First-principles data

DFT (PBE) predicts that Hf2SiO6 (space group P-1) (no spin) has a formation energy of -3.15 eV/atom.
DFT (PBE) gives MnGeTe2 (space group #166) a calculated band gap of 0.00 eV.
r2SCAN meta-GGA gives potassium azide (KN3) (space group #166) a net magnetic moment of 0.00 μB/atom.
r2SCAN+rVV10 gives Al4Sb3As (space group #121) a volume of 27.4 Å³/atom.